DFT results

formula & space group & case & measured & theory & remark & largest on-site spin moment [μB] \\
\hline
Mg2Ni4Ag6B & Fd-3m & - & - & PBE & - & 0.000 \\
CrNO4 & Cmcm & - & - & HSEsol & - & 1.590 \\
MnTiO2Br2 & Pmm2 & - & - & PBE+D2 & - & 3.942 \\
BaCrMnO4 & Pmn2_1 & - & - & PBE+U & - & 3.850 \\
Sr3CoPtO6 & Cc & - & - & r2SCAN & - & 2.650 \\
MnMg & Pm-3m & - & - & PBEsol & not the ground state & 3.189 \\
Rb4Co2O5 & C2/c & - & - & r2SCAN & - & 2.810 \\
manganese(II) selenide & I-4m2 & keeping the MnS lattice & - & SCAN & - & 4.113 \\
MnVO3 & R-3 & pressure: 3 GPa & - & PBE & - & 4.034 \\
Ta3VSe8 & - & atomically thin sheet & - & PBE & doubtful & 0.509 \\
SbVF8 & C2/m & - & - & PBE & - & 1.076 \\
Fe6VSi4 & R-3m & - & - & PBE & - & 1.720 \\
Y4FeGa12 & Im-3m & - & - & PBE & - & 1.570 \\
Sr2LaRuO6 & R-3 & -3% biaxial strain in the (11-20) plane & - & PBE0@PBE & - & 2.004 \\
BaIn2V4O12 & I-4 & - & - & PBE+U & - & 0.000 \\
cerium hexaboride & Pm-3m & - & ordered moment = 0.7 μB (CaB6 type, for Ce, 1.3 K) & revPBE & - & 0.585 \\